First-principles data

Q: What does r²SCAN+U give for NaAc2MnO6 in P21/c?
A: The Na-site Vzz is -0.34 ×10²¹ V/m², the quadrupole asymmetry parameter for sodium is 0.64, the absolute value of the nuclear quadrupole coupling constant of sodium is 0.856 MHz, the highest NQR transition frequency for Na is 0.456 MHz, the Mn-site Vzz is 1.22 ×10²¹ V/m² and the quadrupole asymmetry parameter for manganese is 0.80.

Q: What does r²SCAN give for the 99Ru Mössbauer spectrum of SrBi3Ru4O14 in No. 5?
A: The ⟨δ⟩ relative to Ru metal is -0.25 mm/s.

Task: estimate the r²SCAN+rVV10 result for Cs3Bi in No. 225.
Answer: mean atoms-in-molecules (AIM) charge on Cs 0.62 e and mean atoms-in-molecules (AIM) charge on Bi -1.86 e

Q: What does r²SCAN+U give for NiTiTeO6 in No. 163?
A: The bulk modulus B is 150 GPa.

Task: estimate the r²SCAN result for KSr(CO3)2 in No. 15.
Answer: nearest-neighbour C–O distance 1.27 Å, nearest-neighbour Sr–O distance 2.50 Å and nearest-neighbour K–O distance 2.81 Å

Task: estimate the r²SCAN result for W3Mo in Immm (remark: metallic, and in good metals electrons carry most of the heat).
Answer: Wiedemann–Franz electronic thermal conductivity at 300 K 140 W/m-K, bulk-to-shear modulus ratio 2.02, longitudinal speed of sound 5.50 km s⁻¹, transverse wave speed cT 3.00 km s⁻¹, average speed of sound 3.34 km s⁻¹, Debye temperature TD 396 K and amorphous limit of the lattice thermal conductivity 1.0 W/m-K

Q: What does r²SCAN give for PdPtGe2 in No. 11?
A: The calculated band gap with SOC is 0.00 eV.

Q: What does r²SCAN give for D019 MoCo3?
A: The minimum Co–Co interatomic distance is 2.48 Å and the nearest-neighbour Mo–Co distance is 2.54 Å.